Calculated properties

Formula & Space group & System & Method & Remark & ΔE relative to the R3 ordered structure (25% unlike pairs) [meV/atom] \\
\hline
ScInGa$_{2}$O$_{6}$ & R3, #146 & R3 order with 75% unlike pairs & DFT-PBE & doubtful: it includes the strain energy of another functional's geometry & 13.64 \\